Computed values

DFT-PBEsol predicts that Ga2At3 [I41/amd] (+1.5% biaxial strain in the (110) plane, other dimensions held) has a lowest optical phonon frequency at Γ (imaginary shown as negative) of -28.26 cm^-1. MACE-MPA-0 (machine-learned potential) predicts that ordered Sn0.1Ge0.3Si0.6 [R3m] has a lowest optical phonon frequency at Γ (imaginary shown as negative) of 49.72 cm^-1. SevenNet-0 (machine-learned potential) predicts that Sc2SnO (scandium tin oxide) [R-3m] has a lowest optical phonon frequency at Γ (imaginary shown as negative) of 85.92 cm^-1. DFT-PBEsol predicts that cinnabar (HgS) has a lowest optical phonon frequency at Γ (imaginary shown as negative) of 31.10 cm^-1.